Simulation summary

According to DFT-r2SCAN, an O atom (bonded to 3 In and 1 Zn; 2.91 Å from the defect) at interstitial H (charge -1; as a hydroxyl; nearest metals In at 2.5 Å, In at 2.5 Å, In at 2.6 Å, Zn at 2.9 Å and Ga at 3.1 Å) in glassy InGaZnO4 (remark: not checked against measurements; a learned potential made the glass; metals trap two of the electrons, and in HSE06 such forms are almost never as stable as charge +1; includes a lasting rearrangement of the glass; without the cell's charged background, about 0.2 eV higher per unit of positive charge; with the core hole its sign may differ) has an initial-state O 1s core-level shift (CLS) from the mean O binding energy in the defect-free film of 0.13 eV and an initial-state O 1s core-level binding energy shift relative to the same atom in the defect-free structure of 0.05 eV.